Task: estimate the PET-MAD-S 1.6 (machine-learned potential) result for the ScPdCuSn (110) surface (F$\bar{4}$3m) (9.1 Å thick layer).
Answer: γ$_{surf}$ 1.28 J/m2

Q: What does PBEsol give for the Ge$_3$C$_2$ (110) surface (Imm2) (4.9 Å thick layer)?
A: The γ$_{surf}$ is 1.72 J/m2.

Task: estimate the MS0 result for the (101) surface of AgF2 (I4/mcm) (8.6 Å film) (remark: doubtful: it includes the strain energy of another functional's geometry).
Answer: γ$_{surf}$ 0.38 J/m2

Q: What does MS-B86bl give for the (101) surface of RhPd5 (P4/mmm) (8.0 Å film) (remark: doubtful: it includes the strain energy of another functional's geometry)?
A: The γ$_{surf}$ is 1.85 J/m2.

Q: What does LDA give for the (100) surface of CrB-type ScSi (Cmcm) (7.9 Å film) (remark: doubtful: it includes the strain energy of another functional's geometry)?
A: The γ$_{surf}$ is 2.16 J/m2.

Task: estimate the HSEsol result for the FeRh$_5$Ga$_4$ (110) surface (P4/mmm) (4.2 Å thick layer) (remark: doubtful: it includes the strain energy of another functional's geometry).
Answer: γ$_{surf}$ 1.99 J/m2

Task: estimate the r2SCAN result for the NbCuSe$_2$ (11$\bar{2}$0) surface (P6$_3$mc) (7.0 Å thick layer).
Answer: γ$_{surf}$ 0.91 J/m2

Q: What does r2SCAN give for the HoAuPb (110) surface (F$\bar{4}$3m) (4.8 Å thick layer)?
A: The γ$_{surf}$ is 0.80 J/m2.